DFT results

the gas-phase reaction NiO → Ni + O by r2SCAN-D4//PBE0-D3(BJ) (remark: not checked against measurements; a ground state's spin is unsure) -> molar reaction enthalpy at 298 K 414.7 kJ/mol
the gas-phase reaction MgBr2 + NH3 → MgBr(NH2) + HBr by PBE0-D3(BJ) (remark: not checked against measurements) -> enthalpy change of the reaction at 298 K 142.4 kJ/mol, reaction entropy at a temperature of 298 K and a pressure of 1 bar 15 J/(mol K)
gas-phase reaction C6H5NH2 + Si(OCH3)(OSiH3)3 → Si(OH)(OSiH3)3 + C6H5NHCH3, second reactant: a molecular model of a methoxy group; surface modeled: silica by CCSD(T)//ωB97X-D3(BJ) (remark: not checked against measurements) -> ΔH of reaction at 298 K -27.3 kJ/mol
gas-phase reaction MoOCl → MoO + Cl by r2SCAN-D4//PBE0-D3(BJ) -> molar reaction enthalpy at 298 K 464.5 kJ/mol
gas-phase reaction Si3H8 → Si2H6 + SiH2 by RPBE//PBE0-D3(BJ) (remark: not checked against measurements) -> molar reaction enthalpy at 298 K 220.5 kJ/mol
gas-phase reaction SiMe(NMe2)3 + H2O → SiMe(NMe2)2(OH) + HNMe2 by ωB97M-V//PBE0-D3(BJ) (remark: not checked against measurements) -> enthalpy change of the reaction at 298 K -42.4 kJ/mol, Δ<sub>r</sub>G (298 K, 1 bar) -51 kJ/mol, Δ<sub>r</sub>G (500 K, 1 bar) -58 kJ/mol, Δ<sub>r</sub>G (700 K, 1 bar) -65 kJ/mol
gas-phase reaction GaH2(NHtBu) → GaH + tBuNH2 by CCSD(T)//PBE0-D3(BJ) (remark: not checked against measurements) -> enthalpy change of the reaction at 298 K 113.2 kJ/mol
gas-phase ligand exchange InCp + AlCl3 → InCl + AlCpCl2 by ωB97M-V//ωB97X-D3(BJ) (remark: not checked against measurements) -> ΔH of reaction at 298 K 22.1 kJ/mol, ΔG<sub>rxn</sub> (100 °C, 1 bar) 17.3 kJ/mol, ΔG<sub>rxn</sub> (200 °C, 1 bar) 16.3 kJ/mol, ΔG<sub>rxn</sub> (300 °C, 1 bar) 15.3 kJ/mol, ΔG<sub>rxn</sub> (400 °C, 1 bar) 14.4 kJ/mol